Ta(NMe2)5 adsorbed on dried amorphous SiO2, with strained, exposed Si and 1.4 free OH per nm², adsorbed as the whole molecule, 0.69 per square nanometre | r2SCAN+rVV10 (remark: one small patch, and a learned potential made the glass; the surface is metastable, as it has a lower form; at best metastable, as a reacted form is lower in r2SCAN+rVV10) | total Bader charge summed over the adsorbate atoms, net of nuclear charge 0.06 e | vacuum-level change caused by the adsorbate -1.71 eV
S substituting for one Rh atom 2.2 Å beneath the stepped Rh(211) surface, S does not stay on-site when relaxed | BEEF-vdW on rescaled rev-vdW-DF2 geometries (remark: the same calculation in rev-vdW-DF2 missed its lab check on pure metals; metastable, as the impurity lies over 1 eV lower away from the site; reference state: run without spin, though it may be magnetic) | segregation energy ΔE_seg referenced to a like site 4.5 Å beneath the surface (negative values favour this site) -0.63 eV
the gas-phase silylation ZrF4 + Si2H6 → Zr(SiH3)F3 + SiH3F | transition-state theory with Eckart tunneling on PBE0-D3(BJ)//ωB97X-D3(BJ) (remark: not checked against measurements) | log₁₀ of the rate coefficient in cm³ molecule⁻¹ s⁻¹ at 100 °C in the high-pressure limit -33.0 | log₁₀ of the rate coefficient in cm³ molecule⁻¹ s⁻¹ at 200 °C in the high-pressure limit -29.0 | log₁₀ of the rate coefficient in cm³ molecule⁻¹ s⁻¹ at 300 °C in the high-pressure limit -26.3 | log₁₀ of the rate coefficient in cm³ molecule⁻¹ s⁻¹ at 400 °C in the high-pressure limit -24.4
amorphous indium gallium oxide with an atomic In:Ga ratio of 3:1, Ga atom (with a share of the trapped electrons; neighbours O at 1.88, 1.90 and 1.93 Å; nearest metal In at 2.69 Å; 1.7 Å from the defect) at an O vacancy holding one H (charge -1; as H on metal; the missing O was bonded to 1 In and 2 Ga; nearest metals Ga at 1.7 Å, Ga at 1.9 Å, In at 2.0 Å, In at 3.2 Å and Ga at 3.2 Å) | DFT-r2SCAN (remark: such values missed their lab check; a learned potential made the glass; it may ionize in a larger cell; metals trap two of the electrons, and in HSE06 such forms are almost never as stable as charge +1) | C_Q(⁷¹Ga) -20.7 MHz | quadrupolar asymmetry parameter ηQ 0.44
wurtzite gallium nitride (space group No. 186), hydrogen interstitial, charge 0, spin 1/2, about C3v symmetry, nucleus: N with 4 Ga at 1.94 to 1.98 Å and 1 H at 2.14 Å, 2.14 Å from the atom with the most spin, mean of 3 alike | DFT-HSE06 (remark: this charge is never the stable one) | isotropic ¹⁴N hfcc 18.1 MHz | ¹⁴N anisotropic hyperfine constant b (A∥ = a + 2b) 3.31 MHz | ¹⁴N nuclear quadrupole coupling constant 0.17 MHz | electric field gradient asymmetry parameter 0.18 | net unpaired spin inside the atomic Voronoi polyhedron 0.062 electrons | site-projected net spin of s character (PAW sphere) 0.007 electrons
a-InGaZnO4 (cooling rate 3 K/ps), Ga atom (with a share of the trapped electrons; neighbours O at 1.87, 1.93 and 1.98 Å; nearest metal Zn at 2.39 Å; 4.47 Å from the defect) at interstitial H (charge -1; as a hydroxyl; nearest metals Ga at 2.4 Å, Zn at 2.5 Å, Zn at 2.6 Å, In at 2.7 Å and In at 2.8 Å) | DFT-r2SCAN (remark: such values missed their lab check; a learned potential made the glass; metals trap two of the electrons, and in HSE06 such forms are almost never as stable as charge +1; includes a lasting rearrangement of the glass) | C_Q(⁷¹Ga) -21.2 MHz | quadrupolar asymmetry parameter ηQ 0.70
interstitial Pt in amorphous TiN, relaxation started from the biggest holes in the network, averaged over sites | PBEsol on r2SCAN geometries (remark: not checked against measurements; a learned potential made the glass; the glass settled further at some sites) | solution energy referenced to bulk Pt 0.47 eV
bare tungsten(110), reaction Hf(NMe2)4 → C8H23HfN4* + H* (by C-H scission; Hf(NMe2)4 = tetrakis(dimethylamido)hafnium) at a full inhibitor layer of hexafluoroacetylacetone (enol) (bound by Hhfac → C5HO2F6* + ½ H2; 2.0 per nm²), 1.48 nm² supercell, gas pressure 10 Pa | transition-state theory on rev-vdW-DF2//r2SCAN+rVV10 (remark: not checked against measurements; the inhibitors move aside, over an unknown barrier; with estimated vibrations) | Arrhenius activation energy referenced to the adsorbed state at 250 °C 0.33 eV | base-10 logarithm of the unimolecular rate constant from the adsorbed state in s⁻¹ at 250 °C 5.3 | log10 γ (γ = reaction probability per collision) at 250 °C -6.8
Si3N4 on (001) silicon, Si atom (bonded to 1 H at 1.61 Å and 3 Si at 2.32 to 2.34 Å; bonded to the added H; 9.1 Å into the Si from the interface) at interstitial H (charge +1; 8.3 Å into the Si from the interface) in a stack | HSE06 ΔSCF (remark: atoms' shifts narrowly missed their lab check; one small model of the interface; the frozen core made Si's shifts 12% too large in test molecules) | Si 2p CLS vs. the average BE inside defect-free Si 1.08 eV
atomic H adsorbed on hydroxylated hexagonal La2O3(0001), with 10.0 OH per nm², 0.83/nm² coverage | r2SCAN+rVV10 (remark: not checked against measurements; a self-trapped state could be lower; distant slab atoms move, so it may depend on the cell's size; one of several forms of this termination; the surface is metastable, as it has a lower form) | ΔE_ads (negative means binding) -1.09 eV | adsorption energy E_ads, with ½ E(H2) as the adsorbate reference 1.24 eV
a-In2O3, O atom (bonded to 4 In; 3.37 Å from the defect) at interstitial H (charge +1; as a hydroxyl; nearest metals In at 2.6 Å, In at 2.8 Å, In at 2.9 Å, In at 3.2 Å and In at 3.3 Å) | HSE06 on r2SCAN geometries (remark: such values missed their lab check; a learned potential made the glass) | ¹⁷O quadrupolar coupling constant C_Q -1.23 MHz
adsorbate-free wurtzite ZnO(10-10), ligand transfer O* + Hacnac → O-H* + acnac* (acnac = 4-iminopent-2-en-2-olate), which hands acnac to a top Zn atom (originally bonded to 3 O), 1.34 nm² supercell | r2SCAN+rVV10 | zero-point correction to the activation barrier from the adsorbed state -0.14 eV | zero-point energy correction to the transition-state energy, relative to the separated reactants -0.11 eV | ZPE contribution to the adsorption energy of the unreacted adsorbed state 0.03 eV | reaction ZPE change, ΔZPE_rxn (product minus separated reactants) -0.02 eV
α-TeO2 (space group P41212), Na on Te's site | DFT-HSE06 | distance between Na and its nearest neighbor O in the +1 charge state 2.25 Å | Na off-site displacement, q = +1 0.30 Å | distance between Na and its nearest neighbor O in the -1 charge state 2.24 Å | Na off-site displacement, q = -1 0.21 Å | distance between Na and its nearest neighbor O in the -3 charge state 2.24 Å | Na off-site displacement, q = -3 0.23 Å
ordered Sc0.125Al0.875N (space group No. 8), barium-for-scandium substitution, ordered alloy, chemical potentials referenced to the elemental phases | rev-vdW-DF2 with HSE06 band edges (remark: not converged with the cell's size; not checked against measurements) | E_form (EF at midgap) 6.75 eV | thermodynamically stable charge state at EF = E_VBM + Eg/2 -1 e
Ru(0001)/RuSi(110) contact with hcp Ru below and CsCl-type RuSi above, ordered bottom → top, 15:8 lateral supercell, strained ≤0.8%, close-packed directions in parallel | PBEsol + Landauer transport (remark: the same calculation in r2SCAN missed its lab check on sharp joins of pure metals; an idealized interface) | resistance–area product (RA) 4.21 fΩ m² | average probability that an electron coming from the lower Ru is reflected 89.4 % | mean electron reflection probability, upper RuSi side 59.2 % | area-normalised Landauer conductance, G/A 0.1765 ×10¹⁵ S/m²
Pca2_1 HfO2 (001) slab in vacuum (4 cation layers), P ∥ c, F⁻(ads) on the P+ face and substitutional F_O on the P− face, 1 of each per 26 Å² cell | PBEsol on r2SCAN+rVV10 geometries (remark: not checked against measurements) | surface energy γ (mean of both faces, relative to the crystal and free HF and H2O at 0 K) 1.10 J m-2 | energy with respect to the bulk monoclinic (P21/c) phase and isolated HF and H2O molecules at 0 K 508.9 meV per cation | parent bulk phase energy with the monoclinic (P21/c) bulk set to zero 60.0 meV per cation | vacuum level step across the film (positive-polarization side minus negative-polarization side) -1.02 eV
the reaction Ni(acac)2* + O* → Ni(CH3C(O)CHC(CH2)O)(acac)* + OH* on Ni(111), acac: acetylacetonate | RPBE//rev-vdW-DF2 (remark: this method puts whole depositions too far uphill) | ΔrE for separately adsorbed species -0.09 eV
ligand-exchange pathway from NbBr5 + Al(CH3)3 to Nb(CH3)Br4 + Al(CH3)2Br in the gas phase | transition-state theory with Eckart tunneling on ωB97M-V//ωB97X-D3(BJ) (remark: not checked against measurements; one step's saddle wasn't found in DFT; overstated, as the saddle lies below the reactants) | common logarithm of the limiting high-pressure reaction probability per collision at 100 °C 0.0 | common logarithm of the limiting high-pressure reaction probability per collision at 200 °C -0.1 | common logarithm of the limiting high-pressure reaction probability per collision at 300 °C -0.6 | common logarithm of the limiting high-pressure reaction probability per collision at 400 °C -1.3
an extra H atom in amorphous Ti60Ni40, in one cell, at the most stable site, with nearby atoms Ti 1.85, Ti 1.87, Ti 1.89, Ti 1.89 Å away | DFT-r2SCAN (remark: a learned potential made the glass) | atoms-in-molecules (AIM) net charge on the H atom -0.86 e | H partial volume (approx.) 1.6 Å^3 | change in the cell's magnetic moment on adding H -0.92 μB | largest shift in a host atom's position (one titanium atom) 0.09 Å
AlCu3 (space group No. 59), aluminum vacancy, with lattice parameters ordered a < b | DFT-PBEsol (remark: the same calculation in r2SCAN missed its lab check on diffusion in compounds; its lowest form is Cu vacancy plus Cu on Al's site) | diffusion barrier along [010] with the lowest metastable state along the pathway as the energy zero 1.11 eV | saddle-point energy relative to the unreconstructed defect, along b 0.92 eV | c-axis migration barrier 4.53 eV | Ea of diffusion along [001], formation energy included, stoichiometric material at 300 °C 5.93 eV | migration barrier along the c axis relative to the lowest metastable state on the path 4.28 eV
180° ferroelectric domain wall parallel to (100) in the polar orthorhombic (Pca2_1) phase of Hf0.5Zr0.5O2, with the tetragonal pattern reversed and the polar layers shifted by half a cell, cations ordered in planes that alternate along c | r2SCAN+rVV10 (remark: not checked against measurements; the cell's two walls differ) | σDW 820.5 mJ/m² | areal energy barrier for the whole domain wall to move by one step, oxygen not leaving its cation tetrahedron 285.6 mJ/m² | electric field at which the rigid-wall migration barrier vanishes at 0 K, with oxygen staying inside its cation tetrahedron 24 MV/cm
single W atom on suspended single-layer 1H-MoTe2 with one V_Te in the top face, adsorbed from above, 62-atom sheet supercell | r2SCAN+rVV10 | top filled electronic level, measured from the vacuum level on the side where the atom sits -4.78 eV | absolute LUMO level on the vacuum scale, atom side -4.20 eV
isolated neutral Sb–Tl atom pair, lowest state found, φ defined by V(r) = (Z_1Z_2e²/4πε_0r)φ(r) | scalar-relativistic r2SCAN (remark: not checked against measurements; lacks spin-orbit coupling, which matters here) | screening function at an interatomic distance of 1.2 Å 0.00294 | screening function at an interatomic distance of 1.3 Å 0.00205 | screening function at an interatomic distance of 1.4 Å 0.00143 | screening function at an interatomic distance of 1.5 Å 0.00100 | screening function at an interatomic distance of 1.6 Å 0.000691 | screening function at an interatomic distance of 1.8 Å 0.000315
isolated neutral F–Al atom pair, spin-polarized (unrestricted), lowest state found | scalar-relativistic r2SCAN | number of excess majority-spin electrons at a distance of 0.4 Å 2 | number of excess majority-spin electrons at a distance of 0.45 Å 2 | number of excess majority-spin electrons at a distance of 0.5 Å 2 | number of excess majority-spin electrons at a distance of 0.6 Å 2 | number of excess majority-spin electrons at a distance of 0.7 Å 2 | number of excess majority-spin electrons at a distance of 0.8 Å 0.00